First-principles data

Compound, Case, Functional, Remark, Result
low-cristobalite SiO₂(101) with 4.9 single silanol groups per square nanometre, "reaction O-Hf(NEtMe)3* + AcOH → O-Hf(NEtMe)2(OAc)* + HNEtMe (co-reactant's ligand exchange; following O-H* + Hf(NEtMe)4 → O-Hf(NEtMe)3* + HNEtMe; the grafted Hf is bonded to one O and one OH of the surface), 1.63 nm² cell", ωB97M-V//r2SCAN+rVV10, not checked against measurements, E_ads of the unreacted molecule (negative = bound) -0.85 eV; E_rxn at the most stable site found (separated products vs. separated reactants) -1.24 eV
"H-covered Si(001)-2×1, strained by −3.0% in its plane", "reaction SiH4(g) + H* → SiH3* + H2(g) (exchange with a surface group; the molecule's Si atom gives one of its own H atoms to the leaving group, and takes the surface's) at a surface Si atom, 2.22 nm² cell", HSE06-D3(BJ)//r2SCAN+rVV10, not checked against measurements, "E_ads of the unreacted molecule (negative = bound) -0.21 eV; ΔE_rxn from the separated reactants to the separated products -0.27 eV; E(adsorbed products) − E(separated reactants), before desorption -0.34 eV; E_des of the gaseous product 0.06 eV"